Al(N(CH3)2)2Cl adsorbed on Al-terminated D0₂₃-ZrAl3(110) / detailed balance with unit sticking on RPBE//rev-vdW-DF2 (remark: the same calculation in rev-vdW-DF2 missed its lab check on binding energies) / lg(k_des/s⁻¹) at T = 200 °C 4.7 / lg(k_des/s⁻¹) at T = 300 °C 7.3 / lg(k_des/s⁻¹) at T = 400 °C 9.1
Al(C2H5)2Cp adsorbed on Al-terminated NiAl(100) / detailed balance with unit sticking on RPBE//rev-vdW-DF2 (remark: the same calculation in rev-vdW-DF2 missed its lab check on binding energies; an adsorbate's ring lies on the surface, and has nearly left its metal) / lg(k_des/s⁻¹) at T = 200 °C 8.0 / lg(k_des/s⁻¹) at T = 300 °C 10.2 / lg(k_des/s⁻¹) at T = 400 °C 11.7
surface-bound AlFI2 on aluminum-terminated Ni2Al3(10-11) / detailed balance with unit sticking on optB88-vdW//rev-vdW-DF2 (remark: the same calculation in rev-vdW-DF2 missed its lab check on binding energies) / lg(k_des/s⁻¹) at T = 200 °C -12.6 / lg(k_des/s⁻¹) at T = 300 °C -7.5 / lg(k_des/s⁻¹) at T = 400 °C -3.9
Rh(C2H4)2(acac) adsorbed on the Rh(100) surface, acac: acetylacetonate / detailed balance with unit sticking on r2SCAN+rVV10//rev-vdW-DF2 (remark: the same calculation in rev-vdW-DF2 missed its lab check on binding energies) / lg(k_des/s⁻¹) at T = 200 °C -20.3 / lg(k_des/s⁻¹) at T = 300 °C -13.3 / lg(k_des/s⁻¹) at T = 400 °C -8.4
P(CH3)3* on Al/Cu-terminated η2-CuAl(001), Miller indices in the b < c < a setting / detailed balance with unit sticking on RPBE//rev-vdW-DF2 (remark: the same calculation in rev-vdW-DF2 missed its lab check on binding energies) / lg(k_des/s⁻¹) at T = 200 °C 10.6 / lg(k_des/s⁻¹) at T = 300 °C 11.5 / lg(k_des/s⁻¹) at T = 400 °C 12.1